Relaxed structures from a DFT study of C on Si's site at the C core of the basal 30° Shockley partial in SiC (P63mc)

They can include metastable forms and reference structures, such as a clean host or a free molecule. Learned potentials proposed many of the starting structures, and made any amorphous part.

The defect in the dipole's cell (C449Si447, charge -2), relaxed in r2SCAN:
896
Lattice="19.1785 -20.1684 -0.681 18.2296 20.1684 0.7312 0 0 12.3107" pbc="T T T"
Si 17.146 0.302 0.04
Si 20.814 -2.198 0.139
C 15.428 -0.339 0.104
Si 11.821 0.212 0.099
C 17.267 -17.958 0.191
Si 20.837 -17.334 0.193
C 20.884 -15.441 0.248
C 20.899 -5.353 0.248
Si 19.103 -4.726 0.237
C 19.054 -2.834 0.167
C 24.433 -2.799 0.189
Si 15.482 -2.22 0.211
Si 26.208 -2.137 0.199
C 15.55 -15.435 0.287
Si 19.113 -14.809 0.26
C 19.139 -12.913 0.292
C 24.497 -12.922 0.313
Si 15.584 -12.285 0.327
Si 20.924 -12.289 0.292
C 15.593 -10.404 0.328
C 20.932 -10.397 0.304
Si 17.369 -9.771 0.306
Si 22.714 -9.762 0.324
C 17.366 -7.882 0.29
C 22.707 -7.86 0.319
Si 15.584 -7.259 0.307
Si 20.918 -7.242 0.287
C 15.571 -5.386 0.283
Si 13.787 -4.759 0.334
Si 24.473 -4.696 0.281
C 13.755 -2.903 0.313
C 13.804 -12.903 0.367
C 10.258 -10.387 0.43
C 26.287 -10.403 0.382
Si 12.037 -9.766 0.38
Si 28.071 -9.774 0.446
C 12.036 -7.889 0.364
Si 10.26 -7.261 0.418
Si 26.286 -7.214 0.392
C 10.26 -5.393 0.425
C 26.282 -5.3 0.36
Si 10.248 -2.252 0.449
C 28.067 -7.858 0.475
Si 8.491 -4.758 0.508
Si 29.896 -4.702 0.543
C 10.241 -0.478 0.487
C 31.674 -5.354 0.595
C 8.486 -2.896 0.564
C 29.94 -2.803 0.604
Si 5.02 -2.212 0.645
C 3.23 -2.839 0.662
Si 31.754 -2.194 0.69
C 5.097 -0.319 0.729
Si 8.677 0.255 0.726
C 31.879 -0.298 0.837
Si 3.343 0.313 0.765
Si 35.422 0.32 0.837
Si 30.142 0.344 0.912
C 3.424 2.204 0.868
Si 7.046 2.795 0.936
C 8.816 2.144 0.999
C 30.201 2.242 1.027
Si 33.739 2.845 0.962
C 7.078 4.696 0.993
Si 5.3 5.341 0.962
Si 7.111 7.857 1.036
Si 28.479 2.973 1.144
Si 10.694 5.28 1.11
Si 32.016 5.376 1.071
C 10.687 7.204 1.117
C 12.491 4.663 1.239
C 28.489 4.828 1.165
Si 26.709 5.424 1.242
C 26.708 7.301 1.233
Si 12.47 7.832 1.191
Si 28.487 7.911 1.175
C 12.465 9.742 1.208
Si 24.93 10.411 1.228
C 24.935 12.292 1.221
Si 12.473 12.916 1.245
C 24.998 2.254 1.317
Si 12.511 2.748 1.319
C 23.182 4.755 1.323
Si 16.067 5.334 1.315
Si 21.401 5.373 1.342
C 16.049 7.236 1.274
C 21.384 7.266 1.308
Si 17.823 7.869 1.299
Si 23.154 7.902 1.285
C 17.817 9.761 1.289
C 23.152 9.781 1.266
Si 14.247 10.379 1.256
Si 19.596 10.398 1.291
C 14.254 12.285 1.279
C 19.605 12.292 1.299
Si 17.829 12.912 1.307
Si 23.166 12.92 1.269
C 17.855 14.803 1.338
C 23.183 14.801 1.298
Si 16.084 15.435 1.337
Si 21.421 15.438 1.335
Si 25.072 0.353 1.44
C 14.342 2.173 1.417
C 19.709 2.216 1.43
Si 17.912 2.83 1.424
Si 23.221 2.866 1.373
C 17.863 4.723 1.354
C 16.133 17.332 1.399
Si 17.926 17.963 1.416
C 23.343 -0.296 1.531
Si 19.809 0.32 1.543
C 18.001 19.859 1.493
C 18.074 -0.322 1.589
Si 14.474 0.271 1.611
C 19.928 -17.959 1.718
Si 18.166 -17.329 1.738
C 16.404 -2.851 1.748
C 21.731 -2.821 1.702
Si 18.15 -2.208 1.697
Si 23.499 -2.181 1.694
C 12.741 -0.37 1.748
C 18.212 -15.439 1.794
Si 16.445 -14.804 1.825
Si 21.789 -14.813 1.797
C 21.815 -12.913 1.829
Si 18.25 -12.289 1.837
Si 23.604 -12.293 1.85
C 18.26 -10.402 1.843
Si 20.039 -9.766 1.841
C 20.033 -7.872 1.828
Si 18.248 -7.251 1.822
C 18.23 -5.366 1.789
C 23.583 -5.334 1.823
Si 16.442 -4.737 1.803
Si 21.781 -4.716 1.781
C 27.208 -2.722 1.819
Si 12.849 -2.241 1.833
C 16.469 -12.913 1.857
Si 12.923 -12.271 1.917
C 12.928 -10.397 1.911
C 23.609 -10.394 1.869
Si 14.705 -9.771 1.872
Si 25.394 -9.761 1.912
C 14.702 -7.889 1.856
C 25.388 -7.848 1.92
Si 12.92 -7.271 1.895
Si 23.598 -7.23 1.863
C 12.91 -5.407 1.887
Si 27.192 -4.656 1.905
Si 9.367 -9.765 1.976
C 9.367 -7.892 1.963
Si 7.595 -7.265 2.025
Si 28.967 -7.229 2.031
C 7.6 -5.397 2.05
Si 11.136 -4.772 1.962
C 11.108 -2.905 1.99
C 28.977 -5.32 2.051
Si 5.844 -4.741 2.108
Si 7.654 -2.238 2.13
Si 29.052 -2.161 2.145
Si 32.583 -4.726 2.159
C 5.867 -2.854 2.171
C 32.633 -2.827 2.227
Si 2.356 -2.206 2.213
C 7.728 -0.35 2.249
Si 34.433 -2.203 2.266
C 2.424 -0.311 2.285
Si 0.672 0.318 2.312
Si 5.991 0.295 2.296
Si 27.635 0.551 2.349
C 34.52 -0.307 2.365
Si 32.762 0.328 2.402
C 6.104 2.187 2.442
Si 4.337 2.825 2.428
C 29.274 -0.294 2.456
C 32.843 2.219 2.496
C 4.385 4.72 2.485
Si 9.772 2.717 2.602
Si 31.091 2.862 2.567
C 9.786 4.647 2.619
C 31.124 4.75 2.616
Si 7.998 5.307 2.553
C 8.005 7.223 2.581
Si 9.792 7.842 2.645
C 27.62 2.37 2.707
Si 29.369 5.421 2.696
C 13.373 7.222 2.748
C 29.376 7.297 2.706
C 9.787 9.752 2.675
Si 11.57 10.383 2.739
Si 25.85 2.92 2.827
C 25.827 4.793 2.799
Si 13.389 5.313 2.777
Si 24.052 5.4 2.846
C 18.72 7.253 2.846
C 24.043 7.285 2.821
Si 15.151 7.855 2.801
Si 20.492 7.884 2.844
Si 25.817 7.91 2.778
C 15.144 9.753 2.801
C 20.487 9.771 2.829
C 25.816 9.783 2.76
Si 16.925 10.389 2.826
Si 22.264 10.408 2.809
C 11.571 12.295 2.768
C 16.933 12.288 2.841
C 22.272 12.295 2.811
Si 15.154 12.91 2.828
Si 20.5 12.918 2.838
C 11.596 2.124 2.866
C 22.357 2.231 2.933
Si 15.232 2.809 2.938
C 15.189 4.706 2.858
C 20.526 4.737 2.893
Si 18.74 5.357 2.886
C 15.179 14.804 2.861
C 20.521 14.804 2.869
Si 18.754 15.436 2.886
C 18.798 17.33 2.944
C 26.055 -0.246 2.993
C 17.041 2.204 2.976
Si 20.574 2.847 2.954
C 20.704 -0.31 3.103
Si 17.159 0.307 3.103
Si 22.446 0.336 3.052
Si 20.814 -2.197 3.222
C 15.432 -0.337 3.158
C 17.267 -17.957 3.268
Si 20.831 -17.331 3.27
C 20.882 -15.439 3.326
Si 19.111 -14.808 3.338
C 20.899 -5.353 3.328
Si 19.104 -4.726 3.317
C 19.055 -2.833 3.252
C 24.45 -2.786 3.266
Si 15.5 -2.221 3.276
Si 26.236 -2.118 3.283
Si 11.777 0.226 3.251
C 15.551 -15.434 3.364
C 13.805 -12.904 3.445
C 19.138 -12.912 3.371
C 24.496 -12.921 3.39
Si 15.584 -12.287 3.405
Si 20.923 -12.288 3.37
C 15.594 -10.406 3.405
C 20.931 -10.397 3.382
Si 17.37 -9.77 3.383
Si 22.713 -9.762 3.402
C 12.036 -7.897 3.445
C 17.366 -7.881 3.367
C 22.707 -7.861 3.398
Si 15.586 -7.259 3.384
Si 20.918 -7.243 3.366
C 15.572 -5.38 3.359
C 26.284 -5.3 3.436
Si 13.79 -4.758 3.399
Si 24.479 -4.689 3.359
C 13.763 -2.879 3.363
C 10.256 -10.388 3.508
C 26.287 -10.402 3.46
Si 12.038 -9.772 3.459
Si 28.071 -9.772 3.524
Si 10.254 -7.286 3.494
Si 26.286 -7.213 3.468
C 10.249 -5.429 3.503
C 28.068 -7.857 3.552
Si 8.483 -4.783 3.587
Si 29.895 -4.703 3.626
C 8.475 -2.914 3.648
Si 10.242 -2.324 3.582
C 31.673 -5.354 3.674
C 3.216 -2.843 3.74
C 29.937 -2.805 3.694
Si 4.997 -2.215 3.724
Si 31.749 -2.189 3.775
C 5.051 -0.321 3.806
Si 3.316 0.315 3.84
Si 8.578 0.253 3.842
C 31.86 -0.295 3.934
Si 35.424 0.32 3.914
C 3.415 2.207 3.946
Si 30.102 0.352 4.007
Si 7.029 2.8 4.014
Si 33.739 2.846 4.039
Si 5.297 5.343 4.039
C 10.208 -0.516 4.145
C 8.801 2.138 4.074
C 30.204 2.24 4.111
C 7.075 4.698 4.07
Si 32.017 5.376 4.149
Si 7.11 7.859 4.114
Si 28.474 2.929 4.231
C 28.485 4.804 4.247
Si 10.695 5.291 4.182
C 10.688 7.211 4.193
C 12.498 4.684 4.308
Si 26.711 5.418 4.32
C 26.708 7.297 4.311
Si 12.471 7.842 4.272
Si 28.486 7.911 4.253
C 12.465 9.748 4.287
C 23.15 9.78 4.344
Si 14.249 10.382 4.334
Si 24.928 10.407 4.307
C 24.932 12.285 4.303
Si 12.473 12.917 4.323
Si 23.163 12.915 4.347
C 24.998 2.263 4.392
Si 12.525 2.782 4.382
Si 23.222 2.867 4.449
C 17.863 4.724 4.434
C 23.181 4.756 4.4
Si 16.07 5.34 4.396
Si 21.401 5.374 4.42
C 16.05 7.241 4.354
C 21.383 7.266 4.386
Si 17.825 7.871 4.378
Si 23.153 7.9 4.362
C 17.818 9.763 4.367
Si 19.597 10.399 4.369
C 14.254 12.286 4.357
C 19.606 12.293 4.377
Si 17.83 12.913 4.385
C 17.855 14.803 4.416
C 23.176 14.795 4.377
Si 16.084 15.435 4.415
Si 21.414 15.435 4.414
Si 25.112 0.371 4.501
C 14.352 2.189 4.486
C 19.704 2.216 4.509
Si 17.91 2.831 4.505
C 16.134 17.332 4.477
Si 17.926 17.963 4.494
C 23.365 -0.288 4.593
Si 19.795 0.32 4.626
C 18.003 19.859 4.571
C 12.839 -0.367 4.744
C 18.046 -0.318 4.675
Si 14.527 0.292 4.666
C 19.927 -17.958 4.797
Si 18.165 -17.329 4.817
C 16.39 -2.839 4.833
C 21.737 -2.819 4.778
Si 18.143 -2.206 4.779
Si 23.505 -2.173 4.767
C 18.212 -15.439 4.872
Si 16.444 -14.805 4.904
Si 21.787 -14.81 4.875
C 16.469 -12.913 4.936
C 21.814 -12.912 4.907
Si 18.25 -12.288 4.915
Si 23.605 -12.294 4.928
C 18.259 -10.401 4.922
C 23.609 -10.395 4.947
Si 20.038 -9.766 4.919
C 14.708 -7.894 4.932
C 20.031 -7.871 4.907
Si 18.246 -7.249 4.901
Si 23.598 -7.23 4.939
C 18.226 -5.363 4.868
C 23.585 -5.334 4.897
Si 16.437 -4.731 4.884
Si 21.784 -4.715 4.858
C 27.199 -2.732 4.9
Si 12.874 -2.254 4.891
Si 12.924 -12.272 4.995
C 12.93 -10.398 4.99
Si 14.708 -9.774 4.95
Si 25.394 -9.761 4.99
C 9.364 -7.896 5.046
C 25.389 -7.847 4.998
Si 12.932 -7.279 4.972
C 12.934 -5.415 4.961
Si 11.157 -4.834 5.021
Si 27.19 -4.659 4.983
C 11.169 -3.01 5.017
Si 9.366 -9.768 5.057
Si 7.593 -7.269 5.106
Si 28.966 -7.23 5.11
C 7.594 -5.4 5.13
C 28.975 -5.324 5.13
Si 5.835 -4.748 5.186
Si 32.585 -4.727 5.236
C 5.845 -2.865 5.245
Si 7.611 -2.243 5.201
Si 29.023 -2.149 5.224
C 32.638 -2.83 5.303
Si 2.355 -2.206 5.295
Si 34.436 -2.203 5.343
C 7.607 -0.354 5.308
C 2.423 -0.311 5.374
C 34.527 -0.308 5.44
Si 0.67 0.318 5.395
Si 5.924 0.303 5.371
C 29.162 -0.263 5.517
Si 32.775 0.33 5.471
C 6.088 2.192 5.518
Si 4.328 2.832 5.506
C 32.847 2.22 5.574
Si 31.096 2.864 5.642
C 4.382 4.724 5.563
Si 7.999 5.308 5.628
Si 9.785 2.735 5.663
C 9.788 4.654 5.688
C 31.125 4.752 5.693
C 8.005 7.224 5.658
Si 9.792 7.844 5.723
C 27.591 2.374 5.78
Si 29.37 5.424 5.766
C 13.371 7.222 5.828
C 29.376 7.298 5.781
C 9.786 9.753 5.753
C 25.815 9.781 5.839
Si 11.57 10.384 5.818
C 11.57 12.296 5.847
C 10.232 -0.517 5.883
C 11.621 2.16 5.901
Si 25.836 2.931 5.902
C 15.186 4.711 5.938
C 25.821 4.8 5.879
Si 13.386 5.313 5.861
Si 24.049 5.403 5.924
C 18.721 7.254 5.925
C 24.041 7.286 5.899
Si 15.151 7.856 5.882
Si 20.492 7.885 5.923
Si 25.816 7.909 5.856
C 15.143 9.753 5.88
C 20.487 9.771 5.907
Si 16.925 10.389 5.904
Si 22.264 10.407 5.888
C 16.933 12.288 5.919
C 22.272 12.295 5.891
Si 15.154 12.91 5.906
Si 20.499 12.917 5.918
C 15.18 14.804 5.939
C 20.52 14.803 5.949
C 25.949 -0.284 6.05
C 22.36 2.231 6.01
Si 15.226 2.817 6.022
Si 20.574 2.846 6.033
C 20.527 4.736 5.971
Si 18.741 5.357 5.965
Si 18.754 15.436 5.966
C 18.796 17.33 6.024
Si 22.455 0.336 6.12
Si 27.59 0.555 6.144
C 17.031 2.207 6.057
C 20.709 -0.31 6.176
Si 11.846 0.277 6.159
Si 17.125 0.311 6.201
C 17.266 -17.957 6.348
Si 20.833 -17.332 6.35
C 19.055 -2.832 6.328
C 24.434 -2.8 6.345
Si 20.816 -2.198 6.298
C 15.369 -0.318 6.269
C 15.55 -15.435 6.443
C 20.883 -15.44 6.404
Si 19.111 -14.808 6.416
C 19.139 -12.912 6.448
Si 20.924 -12.288 6.448
C 17.362 -7.876 6.446
Si 20.918 -7.242 6.444
C 15.561 -5.368 6.438
C 20.899 -5.352 6.404
Si 19.104 -4.725 6.395
Si 24.474 -4.696 6.437
Si 15.483 -2.204 6.368
Si 26.209 -2.137 6.355
C 13.804 -12.904 6.524
C 24.499 -12.925 6.468
Si 15.584 -12.286 6.484
C 15.593 -10.404 6.485
C 20.931 -10.397 6.46
C 26.287 -10.404 6.538
Si 12.038 -9.77 6.537
Si 17.368 -9.768 6.462
Si 22.714 -9.762 6.48
C 12.036 -7.893 6.52
C 22.707 -7.86 6.475
Si 15.58 -7.252 6.462
Si 26.286 -7.213 6.547
C 26.282 -5.3 6.516
Si 13.778 -4.733 6.487
C 13.736 -2.828 6.461
Si 10.263 -2.317 6.485
C 10.257 -10.389 6.588
Si 28.071 -9.774 6.603
C 28.068 -7.858 6.631
Si 10.255 -7.282 6.576
C 10.252 -5.421 6.577
Si 8.489 -4.771 6.656
Si 29.896 -4.702 6.699
C 8.492 -2.897 6.693
C 31.674 -5.354 6.751
C 3.221 -2.842 6.822
C 29.941 -2.803 6.76
Si 5.005 -2.214 6.808
Si 31.754 -2.194 6.845
Si 8.672 0.238 6.76
C 5.062 -0.322 6.905
Si 3.322 0.314 6.932
C 31.88 -0.298 6.993
Si 35.42 0.32 6.994
C 3.418 2.206 7.027
Si 30.142 0.344 7.067
C 8.827 2.118 7.121
Si 7.043 2.784 7.081
Si 33.738 2.845 7.118
C 7.083 4.687 7.143
Si 5.301 5.338 7.117
C 30.201 2.242 7.182
Si 32.016 5.376 7.227
Si 7.111 7.857 7.192
Si 28.479 2.973 7.299
C 28.49 4.829 7.321
Si 10.691 5.29 7.262
C 10.687 7.208 7.27
Si 28.487 7.91 7.332
C 12.486 4.673 7.391
Si 26.709 5.424 7.398
C 16.05 7.24 7.433
C 26.708 7.3 7.389
Si 12.47 7.839 7.353
Si 23.153 7.901 7.441
C 12.465 9.746 7.366
C 17.818 9.762 7.446
C 23.151 9.78 7.423
Si 14.248 10.381 7.413
Si 19.597 10.399 7.447
Si 24.929 10.408 7.387
C 14.254 12.286 7.435
C 24.933 12.289 7.386
Si 12.473 12.917 7.401
Si 23.164 12.916 7.429
C 24.998 2.254 7.473
Si 12.507 2.772 7.452
Si 23.221 2.866 7.529
C 17.862 4.723 7.512
C 23.182 4.755 7.479
Si 16.068 5.339 7.478
Si 21.401 5.373 7.498
C 21.384 7.266 7.464
Si 17.825 7.871 7.457
C 19.605 12.293 7.456
Si 17.829 12.913 7.463
C 17.854 14.803 7.495
C 23.179 14.797 7.46
Si 16.083 15.435 7.494
Si 21.417 15.435 7.494
Si 25.073 0.353 7.595
C 14.331 2.206 7.568
C 19.702 2.216 7.586
Si 17.907 2.831 7.585
C 16.132 17.332 7.556
Si 17.924 17.963 7.574
C 18.047 -0.32 7.744
C 23.344 -0.297 7.687
Si 19.795 0.319 7.699
C 17.999 19.859 7.653
Si 23.5 -2.181 7.85
Si 14.399 0.321 7.792
C 19.928 -17.959 7.875
Si 18.166 -17.329 7.895
C 18.212 -15.439 7.95
C 18.225 -5.363 7.945
Si 21.782 -4.716 7.937
C 16.389 -2.842 7.904
C 21.733 -2.822 7.858
Si 18.14 -2.207 7.854
C 12.562 -0.249 7.886
Si 16.445 -14.804 7.981
Si 21.792 -14.815 7.952
C 16.469 -12.912 8.013
C 21.816 -12.914 7.984
Si 18.25 -12.288 7.993
Si 23.606 -12.295 8.005
C 18.259 -10.4 7.999
C 23.609 -10.395 8.024
Si 14.703 -9.767 8.028
Si 20.038 -9.765 7.996
C 14.699 -7.883 8.009
C 20.03 -7.87 7.984
Si 12.92 -7.261 8.047
Si 18.245 -7.248 7.978
Si 23.598 -7.23 8.018
C 12.908 -5.388 8.033
C 23.584 -5.334 7.978
Si 16.435 -4.73 7.961
C 27.208 -2.722 7.974
Si 12.807 -2.18 8.002
Si 12.923 -12.27 8.073
C 12.928 -10.396 8.068
Si 9.367 -9.763 8.136
Si 25.394 -9.762 8.068
C 9.367 -7.889 8.126
C 25.389 -7.848 8.075
Si 11.135 -4.765 8.09
Si 27.192 -4.656 8.061
C 11.103 -2.89 8.057
Si 7.598 -7.255 8.185
Si 28.967 -7.229 8.188
C 7.61 -5.379 8.211
C 28.977 -5.321 8.206
Si 5.85 -4.736 8.264
Si 32.583 -4.726 8.314
C 5.884 -2.849 8.32
Si 7.675 -2.227 8.274
Si 29.052 -2.161 8.301
C 32.632 -2.828 8.383
Si 2.356 -2.206 8.374
Si 34.433 -2.203 8.422
C 7.793 -0.345 8.352
Si 6.026 0.292 8.434
C 2.421 -0.311 8.453
C 34.519 -0.307 8.522
Si 0.67 0.318 8.474
Si 27.636 0.551 8.505
C 29.274 -0.294 8.612
Si 32.762 0.328 8.558
C 6.119 2.183 8.595
Si 4.346 2.821 8.582
C 4.39 4.717 8.64
C 32.843 2.219 8.652
Si 9.765 2.714 8.729
Si 31.091 2.862 8.723
Si 8 5.301 8.707
C 8.006 7.219 8.735
C 11.474 0.407 8.814
C 9.788 4.639 8.762
C 31.123 4.75 8.772
Si 9.793 7.837 8.803
C 9.787 9.749 8.831
C 11.554 1.984 8.907
C 27.62 2.37 8.862
Si 13.38 5.294 8.942
Si 29.369 5.422 8.852
C 13.37 7.211 8.906
C 29.376 7.297 8.862
Si 25.818 7.91 8.935
C 25.817 9.783 8.918
Si 11.569 10.383 8.896
C 11.57 12.295 8.925
Si 25.851 2.92 8.982
C 15.185 4.704 9.017
C 20.526 4.736 9.049
C 25.827 4.793 8.955
Si 18.74 5.356 9.043
Si 24.053 5.4 9.001
C 18.721 7.253 9.002
C 24.044 7.285 8.977
Si 15.148 7.85 8.96
Si 20.492 7.885 9
C 15.142 9.75 8.958
C 20.487 9.771 8.985
Si 16.923 10.388 8.982
Si 22.264 10.408 8.967
C 16.932 12.287 8.996
C 22.271 12.295 8.97
Si 15.153 12.909 8.984
Si 20.499 12.918 8.996
C 15.179 14.804 9.017
C 20.521 14.804 9.028
Si 18.754 15.436 9.044
C 26.056 -0.247 9.148
C 17.028 2.202 9.132
C 22.356 2.231 9.087
Si 15.22 2.808 9.111
Si 20.572 2.846 9.11
C 18.798 17.33 9.102
Si 22.442 0.335 9.205
C 15.368 -0.336 9.307
C 20.699 -0.311 9.253
Si 17.116 0.304 9.26
C 17.267 -17.957 9.424
Si 20.839 -17.334 9.426
C 19.051 -2.834 9.404
C 24.45 -2.787 9.421
Si 15.468 -2.216 9.431
Si 20.811 -2.198 9.375
Si 26.237 -2.118 9.438
C 10.427 -0.312 9.386
C 15.551 -15.434 9.519
C 20.885 -15.442 9.481
Si 19.113 -14.809 9.493
C 19.139 -12.913 9.525
C 24.497 -12.923 9.545
Si 20.925 -12.289 9.525
C 20.931 -10.397 9.537
Si 17.368 -9.768 9.539
C 17.361 -7.877 9.523
Si 15.579 -7.251 9.54
Si 20.917 -7.242 9.521
C 15.559 -5.372 9.513
C 20.897 -5.353 9.482
Si 19.102 -4.726 9.472
Si 24.48 -4.69 9.514
C 13.726 -2.854 9.513
C 13.805 -12.903 9.601
Si 15.584 -12.285 9.56
C 15.592 -10.402 9.561
C 26.287 -10.405 9.615
Si 12.037 -9.764 9.614
Si 22.713 -9.763 9.557
C 12.036 -7.885 9.597
C 22.706 -7.861 9.552
Si 10.26 -7.261 9.65
Si 26.286 -7.214 9.624
C 26.284 -5.3 9.591
Si 13.774 -4.733 9.555
Si 10.328 -2.198 9.623
C 10.258 -10.385 9.665
Si 28.072 -9.774 9.68
C 28.068 -7.859 9.707
C 10.264 -5.392 9.651
Si 8.512 -4.733 9.739
C 31.673 -5.355 9.829
Si 29.895 -4.703 9.781
C 8.54 -2.842 9.786
C 29.936 -2.805 9.85
C 3.231 -2.839 9.895
Si 5.021 -2.21 9.879
Si 31.749 -2.189 9.93
Si 8.742 0.297 9.943
C 5.095 -0.319 9.954
Si 3.343 0.313 9.995
C 31.859 -0.295 10.089
Si 35.424 0.32 10.071
C 3.427 2.204 10.101
Si 30.102 0.352 10.162
C 8.827 2.163 10.227
Si 7.048 2.797 10.172
Si 33.739 2.846 10.195
C 7.081 4.696 10.224
Si 5.301 5.34 10.195
C 30.204 2.24 10.266
Si 10.695 5.263 10.339
Si 32.017 5.377 10.304
C 10.688 7.194 10.347
Si 7.112 7.855 10.27
Si 28.473 2.93 10.386
C 12.477 4.601 10.44
C 28.485 4.804 10.402
Si 12.468 7.832 10.428
Si 28.487 7.914 10.409
C 12.463 9.742 10.443
C 24.998 2.263 10.547
Si 12.502 2.633 10.527
Si 26.711 5.419 10.476
C 16.05 7.236 10.51
C 21.385 7.267 10.541
C 26.709 7.298 10.467
Si 17.824 7.869 10.534
Si 23.154 7.902 10.518
C 17.817 9.761 10.523
C 23.152 9.781 10.5
Si 14.246 10.379 10.49
Si 19.596 10.398 10.525
Si 24.93 10.412 10.463
C 14.253 12.284 10.512
C 19.605 12.292 10.533
C 24.935 12.293 10.459
Si 12.473 12.916 10.479
Si 17.829 12.912 10.541
Si 23.166 12.921 10.504
C 23.184 14.802 10.533
C 14.346 2.156 10.643
Si 23.222 2.867 10.604
C 17.862 4.721 10.588
C 23.182 4.756 10.555
Si 16.067 5.333 10.554
Si 21.402 5.374 10.575
C 17.854 14.803 10.573
Si 16.084 15.435 10.571
Si 21.421 15.438 10.57
C 16.134 17.331 10.633
C 23.364 -0.288 10.745
Si 25.112 0.37 10.655
C 19.702 2.214 10.663
Si 17.906 2.827 10.661
Si 17.926 17.963 10.651
C 18.002 19.859 10.73
C 18.042 -0.323 10.815
Si 19.79 0.318 10.773
C 21.736 -2.819 10.931
Si 18.134 -2.209 10.928
Si 23.504 -2.173 10.921
Si 14.438 0.248 10.853
C 19.931 -17.96 10.951
Si 18.168 -17.33 10.972
C 18.213 -15.44 11.027
Si 21.791 -14.813 11.03
C 18.224 -5.364 11.022
Si 16.432 -4.733 11.037
Si 21.783 -4.715 11.012
C 16.381 -2.845 10.978
Si 16.445 -14.805 11.059
C 16.469 -12.912 11.09
C 21.815 -12.913 11.062
Si 12.923 -12.269 11.149
Si 18.251 -12.289 11.069
Si 23.605 -12.294 11.083
C 12.928 -10.394 11.144
C 18.259 -10.402 11.076
C 23.609 -10.395 11.102
Si 14.704 -9.768 11.105
Si 20.038 -9.766 11.074
Si 25.394 -9.762 11.145
C 14.7 -7.885 11.087
C 20.031 -7.871 11.061
Si 12.921 -7.259 11.125
Si 18.245 -7.249 11.056
Si 23.598 -7.23 11.094
C 12.914 -5.391 11.114
C 23.585 -5.334 11.052
Si 27.19 -4.66 11.139
C 27.199 -2.732 11.055
Si 12.867 -2.211 11.094
C 12.836 -0.436 11.076
Si 9.368 -9.758 11.212
C 9.371 -7.88 11.199
C 25.389 -7.848 11.152
Si 11.142 -4.748 11.177
C 11.125 -2.889 11.179
Si 7.6 -7.252 11.255
Si 28.966 -7.231 11.265
C 7.611 -5.377 11.276
C 28.975 -5.324 11.285
Si 5.852 -4.733 11.339
Si 32.585 -4.728 11.391
C 5.883 -2.847 11.395
Si 2.363 -2.205 11.448
Si 7.672 -2.211 11.358
Si 29.022 -2.149 11.38
C 7.741 -0.329 11.44
C 32.637 -2.83 11.459
Si 34.435 -2.203 11.498
C 2.438 -0.311 11.523
Si 0.679 0.317 11.548
Si 6.008 0.302 11.506
C 34.526 -0.308 11.596
Si 32.774 0.33 11.627
C 29.161 -0.263 11.672
C 6.109 2.192 11.674
C 32.847 2.22 11.729
Si 4.343 2.825 11.66
C 4.387 4.72 11.718
Si 9.797 2.713 11.845
Si 31.095 2.864 11.797
C 31.125 4.752 11.848
Si 8.003 5.303 11.788
C 8.005 7.221 11.814
C 27.59 2.373 11.935
C 9.79 4.644 11.852
Si 29.37 5.424 11.921
C 29.377 7.299 11.936
Si 9.793 7.835 11.878
C 9.787 9.748 11.907
C 25.821 4.8 12.034
Si 13.374 5.27 12.002
C 13.365 7.197 11.975
Si 15.145 7.845 12.034
Si 25.818 7.912 12.011
C 15.14 9.746 12.034
C 25.819 9.786 11.993
Si 11.569 10.382 11.973
Si 22.264 10.408 12.043
C 11.57 12.294 12.002
C 22.272 12.297 12.045
C 11.614 2.121 12.093
Si 25.836 2.931 12.057
C 15.183 4.692 12.09
C 20.528 4.736 12.125
Si 18.741 5.355 12.119
Si 24.05 5.404 12.079
C 18.721 7.253 12.079
C 24.043 7.288 12.055
Si 20.492 7.884 12.078
C 20.487 9.771 12.062
Si 16.922 10.386 12.059
C 16.931 12.285 12.074
Si 15.153 12.909 12.061
Si 20.5 12.918 12.072
C 15.18 14.803 12.094
C 20.523 14.805 12.103
Si 18.756 15.437 12.12
C 25.948 -0.284 12.204
C 17.036 2.199 12.212
C 22.36 2.231 12.164
Si 15.219 2.791 12.173
Si 20.575 2.845 12.186
C 18.802 17.331 12.178
C 20.709 -0.311 12.325
Si 22.455 0.336 12.272
Si 27.589 0.555 12.299
